Simulation summary

compound; case; theory; remark; result
wurtzite Al0.67Sc0.33N with C on 2.08% of the anion sites and O on 2.08% of the anion sites; stress-free, one quasi-random Al32Sc16CN46O cell; HSE06; -; vL along c at constant D 8.81 km/s
yttrium-doped Al₀.₆₇Sc₀.₃₃N, hexagonal BN-like polymorph with planarity enforced, 8.33% cation-site doping; clamped to the wurtzite phase's (0001) plane at +1% biaxial strain, one quasi-random Al28Sc16Y4N48 cell; r²SCAN; the same calculation in HSE06 missed its lab check; calculated bandgap energy (counting any defect levels) 1.49 eV